Simulation summary

Calculations on Hg5Zn3S4Se4 (Cm) with r²SCAN yield a ⟨d_NN⟩ (Hg site, 4-fold coordination) of 2.603 Å. Calculations on CoHg3O4 (Cm, No. 8) with GGA-PBEsol yield a ⟨d_NN⟩ (Hg site, 4-fold coordination) of 2.372 Å. With r²SCAN, we obtain for ordered Hg0.75Zn0.25S0.75Se0.25 (Pm, No. 6) a ⟨d_NN⟩ (Hg site, 4-fold coordination) of 2.585 Å.